crystal & space group & method & result \\
\hline
Sn$_{6}$CuAg$_{5}$ & R$\bar{3}$ & optB88-vdW & calculated band gap 0.0 eV \\
Sn3SiO8 & R-3 & WC & calculated largest energy gap near the Fermi level 0.956 eV; calculated E$_{LUMO}$ − E$_{HOMO}$ 0.956 eV \\